Computed values

* clean Ir(111), surface Ir atom (bonded to H and 9 Ir; level with the adsorbate-free surface's top heavy atom; one of 4 alike) beside reacted GeH4 (split into GeH (on Ir) and 3 × H (on Ir)), coverage 0.98 per nm²: r2SCAN+rVV10 (remark: other products may be lower) Ir-H bond distance 1.95 Å, shortest Ir–Ir bond length 2.64 Å, longest Ir–Ir bond length 2.78 Å
* an antiparallel bilayer of SnS2 on H-MoTe2 in AbA BaC stacking, sites lettered from the bottom, anions in capitals, strained to a common lattice: HSE06 on r2SCAN+rVV10 geometries (remark: not checked against measurements) theoretical band gap 0.50 eV
* gas-phase dissociative electron attachment e⁻ + ZnHEt → ZnEt⁻ + H: B2GP-PLYP-D3(BJ)//ωB97X-D3(BJ) (remark: not checked against measurements) thermodynamic threshold energy at 0 K 2.48 eV
* interstitial Y in a-SiN:H with 20 at.% H, charge 0, mean over cells' lowest sites: DD-PBE0 on r2SCAN geometries (remark: not checked against measurements; the glass is a bond-switching model; the guest binds to a flaw of the glass in some cells) E_sol vs. isolated Y atom -4.70 eV